First-principles data

formula, space group, system, experimental value, theory, remark, result
Ca2RhNiZn, Cm, -, -, SevenNet-0 (machine-learned potential), -, highest zone-centre vibration of the computed cell 212.9 cm⁻¹
CdAs2, "I4122, #98", -, -, hybrid DFT (HSE06), -, lowest optical phonon at the zone centre (negative if imaginary) 52.99 cm⁻¹
PtCuGa, "P63/mmc, #194", -, -, DFT (r2SCAN), -, density of states within about 0.2 eV of the Fermi level 0.277 states/eV per atom
PbOsF6, "R-3, #148", -, -, DFT (PBEsol), -, lowest optical phonon at the zone centre (negative if imaginary) 82.33 cm⁻¹
Cs3RbPd2Te4, "C2, #5", -, -, DFT (LDA), doubtful: it includes the strain energy of another functional's geometry, energy of formation -0.82 eV per atom
LiCuHfBr6, "R3, #146", -, -, PBEsol+U+D3(BJ), doubtful: it includes the strain energy of another functional's geometry, energy of mixing from Cu2HfBr6 and Li2HfBr6 in the R-3 structure 1.888 meV/atom
NbTa3, "Immm, #71", at 8 gigapascals, -, hybrid DFT (HSE06), -, calculated band gap 0.00 eV
HfTiN2S, "I4mm, #107", +0.5% isotropic strain within the (001) plane, -, DFT (LDA), without LO-TO splitting, top optical phonon 678 cm⁻¹
In2AlNSb2, "P3m1, #156", -, -, hybrid DFT (HSE06), -, calculated band gap 0.00 eV
TiW3, Cmcm, -, -, MS1, -, density of states within about 0.2 eV of the Fermi level 0.822 states/eV per atom
Rb2NaRhI2Br4, "C2/m, #12", -, -, DFT (PBEsol), -, energy of formation -1.26 eV per atom
V2MoSi2, P4/mbm, -, -, rev-vdW-DF2, doubtful: it includes the strain energy of another functional's geometry, energy of formation -0.40 eV per atom
TaCo2Al, Fm-3m, -0.75% biaxial strain in the (001) plane, "unstrained TaCo2Al (L2_1, Fm-3m): saturation moment per atom 0.375 μB", M06-SX, -, net moment 0.50 μB per atom
LaAgBi2, "P4/nmm, #129", -, -, PET-OMat-S (machine-learned potential), -, volume 28.7 Å³ per atom
LiCa2AgBr6, "R3, #146", -, -, DFT (PBEsol), -, lowest optical phonon at the zone centre (negative if imaginary) 44.74 cm⁻¹; mean electronic relative permittivity 3.728; long-wavelength refractive index (mean over directions) 1.931; birefringence (extraordinary less ordinary index) 0.003
C2BiO3, "C2/m, #12", -0.8% isotropic strain within the (100) plane, -, G0W0+BSE, -, binding energy of the lowest direct exciton 1.565 eV; refractive index at 589 nm with excitons 2.178
CdZn5S4Se2, "P3m1, #156", -, -, DFT (r2SCAN), -, lowest optical phonon at the zone centre (negative if imaginary) 29.63 cm⁻¹; mean electronic relative permittivity 5.816; long-wavelength refractive index (mean over directions) 2.412
TiTaNb2, Fm-3m, on the lattice of TiTaMo2, -, DFT (LDA), without LO-TO splitting, top optical phonon 250 cm⁻¹
BaNiRhP2, "I-4m2, #119", -, -, MS-B86bl, -, energy of formation -0.82 eV per atom
InAlS2, "P-1, #2", -, -, sX-LDA, -, calculated smallest direct gap 0.983 eV
SrCaMgSe3, C2/c, -, -, GW (G0W0 from r2SCAN), -, calculated smallest direct gap 3.761 eV
MgCd2Se3, "Cmc21, #36", +1% isotropic strain within the (001) plane, -, PET-OMAD-S (machine-learned potential), -, "energy relative to the unstrained cell 1.251 meV/atom; mean in-plane stress, positive in tension 0.741 GPa"
pyrite-type SiN2, -, "ε_[110] = +1.5%, uniaxial", -, hybrid DFT (HSE06), -, calculated band gap 6.57 eV
RbF2, I4/mmm, -, -, DFT (r2SCAN), -, lowest optical phonon at the zone centre (negative if imaginary) 96.44 cm⁻¹
Fe3Rh4Ge, "P4/mmm, #123", at 8 gigapascals, -, AM05, -, calculated band gap 0.00 eV
YRuIr, "Imma, #74", -, -, r2SCAN+SOC, -, volume 17.7 Å³ per atom
MgAl2GeN4, "I-42m, #121", -, -, hybrid DFT (HSE06), -, calculated band gap 4.73 eV
LiYRhBi, "F-43m, #216", -, -, vdW-DF, -, volume 20.4 Å³ per atom
Hg5Se2Te3, "R3m, #160", "ε_[1-100] = +1.5%, uniaxial", -, GAM, -, "energy relative to the unstrained cell 0.609 meV/atom; uniaxial stress, positive in tension 0.447 GPa"
Ga4Se7S, "P1, #1", -, -, PET-OMAD-S (machine-learned potential), -, transverse speed of sound in a polycrystal 1.914 km/s; elastic Debye temperature 218.5 K
ZrMoSe3Te, "P3m1, #156", -, -, rVV10, -, energy of formation -0.72 eV per atom
Cd3HgSTe3, P3m1, -1% uniaxial strain along [11-20], -, SOGGA11, -, "energy relative to the unstrained cell 0.539 meV/atom; uniaxial stress, positive in tension -0.359 GPa"